Formula & Symmetry & Case & Method & Isotropic ¹⁷O hyperfine coupling a [MHz] & Axial ¹⁷O hyperfine coupling b (A∥ = a + 2b) [MHz] & Quadrupole coupling eQVzz/h of ¹⁷O [MHz] & Net spin on the atom (in its Voronoi cell) [electrons] \\
\hline
theta-Al2O3 & C2/m & N on O's site next to a vacancy of Al, charge +3, spin 1/2, on the Al site with 4 O at a mean 1.77 Å and the O site with 3 Al at a mean 1.83 Å, about Cs symmetry, nucleus: O with 1 N at 1.32 Å and 1 Al at 1.89 Å, 1.32 Å from the atom with the most spin, mean of 2 alike & PBEsol on HSE06 geometries & -18.7 & -30.2 & -13.9 & 0.168 \\